| crystal | symmetry | case | functional | average DOS within approximately ±0.2 eV of the Fermi level [states/eV per atom] | average Fermi velocity [10⁵ m/s] | maximum local spin moment [Bohr magnetons] |
|---|---|---|---|---|---|---|
| CuNiRhTi | Pmmm | at the lattice parameters of HfRhNiCu | WC | 0.401 | 2.315 | 0.000 |